First-principles data

crystal  case  method  remark  nuclear quadrupole coupling constant C_Q of ⁷¹Ga [MHz]
a-InGaZnO4 (cooling rate 3 K/ps)  Ga atom (bonded to 4 O at 1.81 to 1.88 Å) (the lower in coupling of 2 such), defect-free, melt-quenched sample 5  HSE06 on r2SCAN geometries  such values missed their lab check; a learned potential made the glass  -18.1